V_Ga near the interface of pseudomorphic Al0.5Ga0.5N on GaN(0001), 4.1 Å into the Al0.5Ga0.5N from interface 1, the Ga face, (0001), of GaN against Al0.5Ga0.5N, at a site bonded to 4 N; TASK (remark: one site in one model; one charge is only metastable; the defect moves or rebonds away from this site; a broken-symmetry spin state; the same calculation in HSE06 missed its lab check); defect transition level (+2/+1) above EV of GaN: -0.61 eV
alpha-Al2O3 in R-3c, Hf on Al's site next to interstitial H, charge -1, spin 1/2, about C1 symmetry, nucleus: O with 4 Al at 1.84 to 1.98 Å, 3.2 Å from the atom with the most spin; r2SCAN on HSE06 geometries; eQV_zz/h at the ¹⁷O nucleus: 2.34 MHz; Voronoi spin population of the atom: 0.036 electrons
diffusion of the interstitial N along the coincidence interface of tetragonal WSi2(110) with N-terminated TiN(111), matched at 4:9 surface cells, rotated by 0.2°, TiN strained by 1.2% and 0.4%; r2SCAN meta-GGA (remark: this method missed its lab check; an idealized interface; some host atoms leave their sites in the lowest form); defect segregation energy with respect to bulk WSi2 (negative = bound): -3.77 eV
anatase TiO2 in I41/amd, Mg(Ti)-N(O) pair, charge 0, spin 1/2, about Cs symmetry, nucleus: Ti with 5 O at 1.77 to 2.06 Å and 1 N at 2.02 Å, 2.02 Å from the atom with the most spin; r2SCAN on HSE06 geometries (remark: in a test radical the isotropic part was over 25% off the all-electron value); ⁴⁷Ti isotropic hyperfine coupling constant: 4.69 MHz; ⁴⁷Ti anisotropic hyperfine coupling b (A∥ = a + 2b): 0.41 MHz
In vacancy near the HfO2/InAs(001) interface with In termination, 6.7 Å into the InAs from interface 2, the lower cation-terminated (001) face of InAs against HfO2, at a site bonded to 4 As, Fermi level at the VBM of InAs, against tetragonal In; r2SCAN meta-GGA (remark: one site in one model; not checked against measurements); defect formation energy in charge state -2: 3.80 eV; defect formation energy in charge state -3: 4.21 eV
β-Ga2O3 in C2/m, Zr on Ga's site next to interstitial O, charge 0, spin 1/2, on the Ga site with 6 O at a mean 2.00 Å, about C1 symmetry, nucleus: Zr with 7 O at 2.05 to 2.24 Å, part of the defect, 2.08 Å from the atom with the most spin; PBEsol on HSE06 geometries (remark: this charge is never the stable one); e²qQ/h (⁹¹Zr): -32.6 MHz; Voronoi spin population of the atom: -0.009 electrons
SiO2 on Si0.5Ge0.5(001) strained to Si, Si dangling bond (backed by two Si and one Ge, a centre of the Pb family) with N in place of the Si near the interface, 0.9 Å into the Si0.5Ge0.5 from interface 1; HISS (remark: one site in one model; not checked against measurements); passivation reaction energy (negative if exothermic) exchanging atoms with N2 molecules and Si (Fermi level at mid-gap of Si0.5Ge0.5): -1.55 eV
low quartz (SiO2), point defect Tc(Si), charge 0, spin 1/2, about C2 symmetry, nucleus: O with 2 Si at 1.61 Å, 3.95 Å from the atom with the most spin, mean of 2 alike; HSE06 hybrid DFT (remark: the ground state is unsure); ¹⁷O isotropic hyperfine coupling constant: -0.43 MHz; uniaxial hyperfine constant b of the oxygen-17 nucleus (A∥ = a + 2b): -0.35 MHz; eQV_zz/h at the ¹⁷O nucleus: -5.38 MHz; η_EFG: 0.25; Voronoi spin population of the atom: 0.001 electrons; integrated p spin density inside the atomic PAW sphere: 0.001 electrons